Calculated properties

Q: What does ωB97M(2)//PBE0-D3(BJ) give for the gas-phase reaction MoF5 → MoF4 + F?
A: The bond dissociation enthalpy, ΔH_298 is 395.7 kJ/mol.

Task: estimate the ωB97M-V/SMD//B3LYP-D4 result for the second intermediate in the aqueous cleavage of the Si-N bond of Si(NH2)3-NHSiH3 (a cluster model of silicon nitride) by HF (3 further explicit waters, etchant at 1 mol/L, associative path; at this point: adduct).
Answer: Si-N Wiberg bond order (bond to the leaving group) 0.52, intrinsic atomic orbital (IAO) charge on the Si center 1.77 e, leaving-nitrogen IAO charge -0.99 e and Wiberg bond index of the newly formed Si–F bond 0.48

Task: estimate the RPBE on rescaled r2SCAN geometries result for a freestanding 0.27 nm thick membrane with (110) surface orientation, made of Rh (Fm3̄m) (2-monolayer film, J ∥ [11̄0], 300 K) (remark: not checked against measurements).
Answer: Sharvin conductance per unit width with EF shifted by -0.2 eV 6.33 G₀/nm, Sharvin conductance per unit width with EF shifted by -0.1 eV 6.47 G₀/nm, Sharvin conductance per unit width with EF shifted by +0.1 eV 7.40 G₀/nm and Sharvin conductance per unit width with EF shifted by +0.2 eV 7.88 G₀/nm

Q: What does r2SCAN + T-matrix give for a Cd_{Zn} center in ZnTe (neutral charge state) (remark: not checked against measurements; a lower structure may have been missed; this charge state may not be the stable one)?
A: The phonon frequency at the scattering resonance is 1.3 THz.

Task: estimate the RPBE-D3//r2SCAN+rVV10 result for EtOH adsorbed on fluorinated rutile SnO2(110), with 4.7 terminal F and 4.7 bridging F per nm² (adsorbed without dissociation, 0.78/nm²) (remark: not checked against measurements; depends on the slab's thickness).
Answer: Ead (negative values indicate attraction to the surface) -0.52 eV

Q: What does DFT (r2SCAN) give for an O atom (bonded to 1 In, 1 Ga and 1 Zn; 2.69 Å from the defect) at an O vacancy (charge 0; the missing O was bonded to 1 In, 1 Ga and 1 Zn; nearest metals In at 1.4 Å, Ga at 1.4 Å, Zn at 2.6 Å, Zn at 3.4 Å and Zn at 3.5 Å) in low-density amorphous InGaZnO₄ (5.24 g/cm³) (remark: not checked against measurements; a learned potential made the glass; with the core hole its sign may differ)?
A: The O 1s XPS binding energy shift (initial-state approximation) referenced to the mean of all O sites in the defect-free film is -0.11 eV and the O 1s binding energy shift without final-state effects, relative to the same atom in the absence of the defect is 0.17 eV.

Task: estimate the rev-vdW-DF2 result for Ti(CH3)Cp adsorbed on Si-terminated C54-TiSi2(111).
Answer: shortest Ti-Si distance (adsorbate Ti, surface Si) 2.65 Å, shortest bond between an Ti atom of the adsorbate and an Ti atom of the surface 2.92 Å, shortest C-Ti distance (adsorbate C, surface Ti) 2.59 Å, shortest H-Ti distance (adsorbate H, surface Ti) 2.00 Å, longest titanium-carbon bond length in the adsorbate 2.42 Å and carbon–carbon bond length in the adsorbate 1.42 Å

Q: What does PBE0-D3(BJ)//ωB97X-D3(BJ) give for dissociative electron ionisation of an isolated RhOF molecule into RhF⁺, atomic oxygen and 2 outgoing electrons (remark: not checked against measurements)?
A: The thermodynamic threshold (T = 0 K) is 13.18 eV.

Task: estimate the DD-RSH-CAM result for an Alᵢ center in WO₃ (P2₁/c) (remark: this charge state isn't settled).
Answer: nearest-neighbour distance dNN of Al (neighbour: O), charge +3 1.92 Å and nearest-neighbour distance dNN of Al (neighbour: O), charge +2 1.93 Å

Q: What does r2SCAN+rVV10 give for a-HfO₂, initial OH density 6.7 nm⁻², OH → F exchange 6.7 nm⁻² (surface unit cell of 1.20 nm²) (remark: a rebuilt layer, which a real surface needn't reach; one patch of a glass that a learned potential made)?
A: The mean net atomic charge (Bader) of added F with 2 Hf neighbors is -0.76 e and the mean F-Hf bond distance for added F coordinated to 2 Hf is 2.133 Å.

Q: What does transition-state theory on r2SCAN+rVV10 give for the etch step (*N)2(*NH)SiF + CHF3(g) → (*N)2SiF2···*NH(CHF2) (CHF3 adding across the Si-N back bond (to *NH)) on (0001) surface of β-Si₃N₄ terminated by F (6.0 nm⁻²) and NH (6.0 nm⁻²) (1.50 nm² supercell) (remark: this method missed its lab check on barriers)?
A: The log10 of the elementary-step rate per free surface site in s⁻¹ from the gas at p = 1 Torr and T = 25 °C is -56.4, the log10 of the elementary-step rate per free surface site in s⁻¹ from the gas at p = 1 Torr and T = 250 °C is -32.1, the log10 of the elementary-step rate per free surface site in s⁻¹ from the gas at p = 1 Torr and T = 600 °C is -19.1, the log10 of the rate constant in s⁻¹ for passage from the adsorbed state through the TS at 25 °C is -50.7, the log10 of the rate constant in s⁻¹ for passage from the adsorbed state through the TS at 250 °C is -24.4 and the log10 of the rate constant in s⁻¹ for passage from the adsorbed state through the TS at 600 °C is -10.4.

Q: What does transition-state theory on optB88-vdW//r2SCAN+rVV10 give for the reaction HexSH → C6H13S* + H* (HexSH = hexanethiol) on clean (0001) surface of ruthenium (1.01 nm² surface unit cell, gas-phase pressure of 10 Pa) (remark: r2SCAN+rVV10 missed its lab check on sticking probabilities; an upper limit; no saddle was found)?
A: The log₁₀ of the net reaction rate per surface site (s⁻¹) at 150 °C, side reactions ignored is 4.4, the log₁₀ of the net reaction rate per surface site (s⁻¹) at 250 °C, side reactions ignored is 4.3, the log₁₀ of the net reaction rate per surface site (s⁻¹) at 350 °C, side reactions ignored is 4.3 and the log₁₀ of the net reaction rate per surface site (s⁻¹) at 450 °C, side reactions ignored is 4.3.

Task: estimate the DD-PBE0 on HSE06 geometries result for the Va_{O}–Mg_{Ga} complex in beta-Ga₂O₃ (charge 0, spin 1/2, on the O site with 3 Ga at a mean 1.91 Å and the Ga site with 6 O at a mean 2.00 Å, about C1 symmetry, nucleus: O with 3 Ga at 1.84 to 1.95 Å, 1.84 Å from the atom with the most spin) (remark: this charge is never the stable one).
Answer: ¹⁷O A_iso -48.6 MHz, ¹⁷O axial hyperfine parameter b with A∥ = a + 2b -10.3 MHz, ¹⁷O CQ 6.73 MHz and spin density integrated over the atom's Voronoi cell 0.062 electrons

Task: estimate the DFT (r2SCAN) result for an O atom (bonded to 2 In and 1 Zn; 3.33 Å from the defect) at an O vacancy (charge 0; the missing O was bonded to 4 In; nearest metals In at 1.9 Å, In at 2.2 Å, In at 2.6 Å, In at 2.7 Å and Zn at 3.2 Å) in amorphous In-Ga-Zn-O (In:Ga:Zn = 2:1:1) (remark: such values missed their lab check; a learned potential made the glass).
Answer: ¹⁷O NMR quadrupolar coupling parameter C_Q 2.84 MHz and asymmetry parameter η of the electric field gradient tensor 0.63

Q: What does HSE06 on r2SCAN+rVV10 geometries give for calcium- and tantalum-codoped wurtzite GaN, with 4.17% and 2.08% of cation sites occupied, respectively (cell relaxed to zero stress, single Ga₄₅Ca₂TaN₄₈ SQS, all units switched together via the layered hexagonal phase) (remark: not checked against measurements)?
A: The ΔEsw (switching barrier) is 428.6 meV per formula unit.

Task: estimate the PBE0-D3(BJ)//ωB97X-D3(BJ) result for the gas-phase reaction HfCpCl3 + SiF(OSiH3)3 → HfCpCl2F + SiCl(OSiH3)3 (second reactant: a molecular model of a fluoride; surface modeled: silica) (remark: not checked against measurements; another of the model's groups binds in the highest saddle, which may lie too low).
Answer: activation enthalpy at 298 K relative to the separated reactants on the singlet surface 54.6 kJ/mol

Task: estimate the r2SCAN+rVV10//rev-vdW-DF2 result for the reaction chd* → cyclo[CH2CHCHCHCHCH]* + H* on Al-terminated Al3Ti(110) (chd: 1,3-cyclohexadiene) (remark: the same calculation in rev-vdW-DF2 missed its lab check).
Answer: activation barrier relative to the adsorbed reactant 0.90 eV and ETS − E(gas-phase reactant) 0.12 eV

Task: estimate the rev-vdW-DF2 result for dissociation of adsorbed CHNH₂ into CHNH* and H* on Si-terminated TaSi₂(101̄2) (remark: this method missed its lab check; the surface itself rearranges).
Answer: activation barrier relative to the adsorbed reactant 0.99 eV

Q: What does DFT (PBEsol) give for wurtzite AlN with Mg on 25% of the cation sites and Mo on 8.33% of the cation sites (stress-free, one quasi-random Al32Mg12Mo4N48 cell) (remark: not checked against measurements)?
A: The cell length a is 3.213 Å and the cell parameter c is 5.042 Å.

Q: What does r2SCAN+rVV10 give for one Rh atom on a free-standing trigonal-prismatic (1H) WS₂ monolayer missing two adjacent S atoms from its upper face (adsorption site on approach from below)?
A: The Bader effective charge of Rh, positive for electron loss is 0.27 e, the site-projected moment of Rh (Hirshfeld scheme) is 0.72 Bohr magnetons, the net magnetic moment (spin) is 1 Bohr magnetons, the minimum Rh–S distance is 2.25 Å and the minimum Rh–W distance is 2.72 Å.

Task: estimate the r2SCAN+rVV10 result for TiO₂ in the rutile structure with Hf occupying 1 of the Ti sites in 8 formula units ((110) film, 0% biaxial strain, space group C2/m, ideal rutile axes with a ≤ b) (remark: not checked against measurements; for one orientation of the dopants).
Answer: a-axis length 4.621 Å, unit-cell dimension b 4.621 Å, unit-cell edge length c 2.987 Å, V_cell/Z 31.88 Å3 and max. cell-angle deviation from 90° 0.5 degrees

Q: What does RPBE ΔSCF on r2SCAN+rVV10 geometries give for a surface Cu atom (bonded to 9 Cu, and to Zn of the adsorbate; level with the adsorbate-free surface's top heavy atom; one of 3 alike) beside reacted ZnCl2 (split into ClZn (on Cu) and Cl (on Cu)) on bare Cu(111) (coverage 1.14 per nm²) (remark: its lab check passed, but had no case like this; other products may be lower)?
A: The binding energy Eb of the copper 2p3/2 level with respect to the Fermi energy after calibration to one experimental line is 932.77 eV and the Cu 2p3/2 chemical shift referenced to the substrate's own Cu 2p3/2 line is -0.04 eV.

Task: estimate the HSE06 ΔSCF on r2SCAN geometries result for an O atom (neighbours In at 2.02 Å (which has 5 O), In at 2.15 Å (6 O), In at 2.17 Å (5 O)) in amorphous form of In₂O₃ (defect-free, melt-quenched sample 2) (remark: not checked against measurements; a learned potential made the glass).
Answer: O 1s binding energy relative to the average for oxygen in the defect-free film -0.11 eV

Task: estimate the r2SCAN (VASP) result for interstitial Cu at the I3 (T2) stacking fault on (0001) in Si (P6₃/mmc) (charge state +1).
Answer: Bader charge of Cu at the lowest-energy site in or adjacent to the fault 0.2 e, closest copper–silicon contact at the energetically preferred site in or adjoining the fault 2.411 Å, copper Bader net charge away from the fault (bulk-like site) -0.1 e and minimum Cu–Si distance far from the fault plane 2.345 Å